SCAN predicts that Rb2KAsCl3F3 (space group Fmm2) (remark: doubtful: it includes the strain energy of another functional's geometry) has an energy relative to the composition-weighted average of Rb$_{2}$KAsF$_{6}$ and Rb$_{2}$KAsCl$_{6}$ in their Fm-3m forms of 5.705 meV per atom.
PET-OMat-S (machine-learned potential) predicts that Fe$_{2}$NiB$_{3}$ (space group Cmcm, no. 63) has a bulk modulus B$_{0}$ of 257 GPa.
PBE+D3 predicts that a sheet of InAlS$_{3}$ (space group Cm, no. 8) (2-layer stack) has a directional harmonic mean hole mass ⟨1/m$_{h}$*⟩⁻¹ of 0.535 mₑ.
GGA-PBEsol predicts that V$_\text{Co}$ (q = 0) in Ru$_{2}$CoNiAl$_{4}$ (space group R-3m, no. 166) (32-atom supercell, elemental reference states) has a defect formation energy of 1.80 eV.
LDA predicts that GeSiO$_{4}$ (110) (space group I4$_{1}$md, no. 109) (6.5 Å slab) (remark: doubtful: it includes the strain energy of another functional's geometry) has an E$_{surf}$ of 1.45 J m⁻².
GGA-PBE predicts that elemental iron (001) (space group Fm-3m, no. 225) (5.1 Å slab) (remark: doubtful) has a work function φ of 4.94 eV. Measurements on Fe (bcc, Im-3m) find a work function of 4.68 eV (single crystal, (001) face).
MS2 predicts that sodium nitrite (010) (space group Imm2, no. 44) (8.1 Å slab) has a conduction band minimum below the vacuum level of 4.28 eV.
rev-vdW-DF2 gives silver tetrachloroaluminate (space group C2/m, no. 12) a directional harmonic mean hole mass ⟨1/m$_{h}$*⟩⁻¹ of 3.024 mₑ.